r2SCAN predicts that the CoPdAg2F6 (110) surface (space group P-1, no. 2) (6.4 Å film) has an ionization potential of 6.89 eV.

HSE06 gives the (100) surface of AcZnPO (space group P4/nmm) (10.2 Å film) an ionization potential of 4.11 eV.

r2SCAN gives the (11-20) facet of AgGaTe2 (silver gallium telluride) (space group R3m, no. 160) (11.1 Å film) an ionization potential of 4.99 eV.

HISS gives a (101)-oriented film of RbIF (about 8 Å thick (on the ordered crystal's own axes), with K for the outermost Rb) an ionization potential of 5.50 eV.

N12-SX predicts that the GaRbP (010) surface (space group C2/m, no. 12) (4.0 Å film) has an ionization potential of 2.17 eV.

r2SCAN predicts that the (010) surface of CsInBr3 (space group P-1) (22.5 Å film) has an ionization potential of 6.01 eV.

N12 gives a sheet of Sc2Bi2Sb2Te9 (space group Cm) (1 layer) an ionization potential of 4.84 eV.

r2SCAN gives the CdPb4S3Se2 (11-20) surface (space group R3m, no. 160) (4.2 Å film) an ionization potential of 5.08 eV.

r2SCAN gives the Zn2CdTe3 (010) surface (space group Imm2, no. 44) (6.6 Å film) an ionization potential of 5.50 eV.

PBEsol gives the (010) surface of In3Ga2PSb4 (space group Imm2) (8.8 Å film) an ionization potential of 4.46 eV.

r2SCAN+rVV10 gives the Ti2ZrGeO8 (010) surface (space group Cmm2, no. 35) (9.9 Å film) an ionization potential of 7.35 eV.

rVV10 gives a sheet of At (space group Cmce) (4 layers) an ionization potential of 5.64 eV.

PBEsol predicts that the gamma-tellurium dioxide (100) surface (4.3 Å film) has an ionization potential of 6.08 eV.

PBEsol predicts that a sheet of ZnIn2S4 (remark: doubtful) has an ionization potential of 4.28 eV.

HISS predicts that a nanosheet of CrSeBr (chromium selenide bromide) has an ionization potential of 6.95 eV.

PBEsol predicts that the PtRbO6I (11-20) surface (space group P312, no. 149) (10.4 Å film) has an ionization potential of 6.13 eV.